Calculated properties

SnGe3 (C2), (100) surface, 16.7 Å film, hydrogen-capped | BEEF-vdW (remark: doubtful: it includes the strain energy of another functional's geometry) | surface energy referenced to the bulk and molecular H2: 0.484 J/m^2
SnGe2 (No. 74), (110) surface plane, 6.0 Å film with H-terminated surfaces | r2SCAN+rVV10 (remark: doubtful: it includes the strain energy of another functional's geometry) | surface energy referenced to the bulk and molecular H2: 0.475 J/m^2
SnGe4Si (No. 119), (100) surface plane, 8.2 Å film with H-terminated surfaces | PBEsol | surface energy referenced to the bulk and molecular H2: 0.332 J/m^2
Sn2GeSi (Pm), (010) surface, 14.8 Å film, hydrogen-capped | PET-OMAD-S (machine-learned potential) | surface energy referenced to the bulk and molecular H2: 0.277 J/m^2
ordered Ge0.75Si0.25 (No. 11), (100) surface plane, 13.7 Å film with H-terminated surfaces | SG4 (remark: doubtful: it includes the strain energy of another functional's geometry) | surface energy referenced to the bulk and molecular H2: 0.338 J/m^2
Ge2Si (No. 36), (100) surface plane, 11.8 Å film with H-terminated surfaces | PBEsol | surface energy referenced to the bulk and molecular H2: 0.281 J/m^2
lonsdaleite silicon, (10-11) surface plane, 13.2 Å film with H-terminated surfaces | PET-MAD-S 1.6 (machine-learned potential) | surface energy referenced to the bulk and molecular H2: 0.388 J/m^2
SnGe5 (No. 36), (100) surface plane, 12.3 Å film with H-terminated surfaces | TM (remark: doubtful: it includes the strain energy of another functional's geometry) | surface energy referenced to the bulk and molecular H2: 0.352 J/m^2